DFT results

Crystal  Space group  Functional  Remark  ΔH_mix relative to HfC (Fm-3m) and HfN (Fm-3m) [meV per atom]
Hf4C3N  Pm-3m, #221  DFT (r2SCAN)  doubtful: it includes the strain energy of another functional's geometry  -62.01